Computed values

r2SCAN+rVV10 run on borophosphosilicate glass with three B and two P to 14 Si (modelled as Si28B6P4O75), reaction P=O + H2O → P(OH)-OH of one molecule with one P=O bond, at one 1.45 Å bond picked for a low transition state, with the attacked P bonded to 4 O, and the double bond's O to 1 P, in the product (remark: the glass is a bond-switching model) finished: Bader charge on P at the site of attack = 3.78 e, partial charge on the double bond's oxygen from Bader analysis = -1.36 e, q_Bader(O of the molecule) = -1.40 e, net Bader charge on the transferring H = 0.64 e
r2SCAN+rVV10 run on phosphosilicate glass with one P to eight Si (modelled as Si32P4O74), reaction P=O + NH3 → P(NH2)-OH of one molecule with one P=O bond, at one 1.45 Å bond picked for a low transition state and for a low product, with the attacked P bonded to 4 O, and the double bond's O to 1 P, in the product (remark: the glass is a bond-switching model) finished: Bader charge on P at the site of attack = 3.72 e, partial charge on the double bond's oxygen from Bader analysis = -1.43 e, q_Bader(N of the molecule) = -1.65 e, net Bader charge on the transferring H = 0.66 e